Q: What does dielectric-dependent range-separated hybrid r²SCAN give for Cr-doped 2H-MoS2 monolayer (free-standing) with Cr replacing Mo and a neighbouring adsorbed H atom (remark: such values missed their lab check)?
A: The transition level above valence band (+1/0) is 0.72 eV, the transition level below conduction band (+1/0) is 2.03 eV, the transition level relative to the vacuum level (+1/0) is -5.94 eV, the transition level above valence band (0/-1) is 2.13 eV, the transition level below conduction band (0/-1) is 0.63 eV and the transition level relative to the vacuum level (0/-1) is -4.53 eV.

Q: What does rev-vdW-DF2 give for Se site substituted by OH in free-standing 2D 1T-HfSe2 (remark: a shallow level, mostly set by the cell's size; depends on the cell's size; one charge is never the lowest in HSE06 (negative U); such values missed their lab check)?
A: The transition level above valence band (+1/0) is 0.40 eV, the transition level below conduction band (+1/0) is 0.17 eV and the transition level relative to the vacuum level (+1/0) is -5.29 eV.

Task: estimate the r²SCAN result for La_i in amorphous Ga2O3 (mean over cells' lowest sites) (remark: not checked against measurements; a learned potential made the glass; a charge between them is left out, as it didn't stay on the guest).
Answer: transition level above valence band (+3/+1) 2.15 eV

Task: estimate the r²SCAN+rVV10 result for Cl on Zr's site in free-standing monolayer ZrNCl (β) (remark: the same atoms are lower as another defect; such values missed their lab check).
Answer: transition level above valence band (+1/0) 0.35 eV, transition level below conduction band (+1/0) 1.84 eV, transition level relative to the vacuum level (+1/0) -6.60 eV, transition level above valence band (0/-1) 0.69 eV, transition level below conduction band (0/-1) 1.51 eV and transition level relative to the vacuum level (0/-1) -6.26 eV